First-principles data

| Formula | System | Theory | Remark | ⁶⁹Ga A-tensor eigenvalue of least magnitude [MHz] | Middle principal value of A(⁶⁹Ga) by magnitude [MHz] | ⁶⁹Ga principal hyperfine coupling constant (largest in magnitude) [MHz] |
|---|---|---|---|---|---|---|
| wurtzite GaN | iron–phosphorus complex (Fe_Ga–P_N), charge 0, spin 5/2, about C3v symmetry, nucleus: Ga with 4 N at 1.96 to 1.97 Å, 5.54 Å from the atom with the most spin | HSE06 hybrid DFT | the isotropic part lacks core polarization | -2.27 | -2.69 | -2.69 |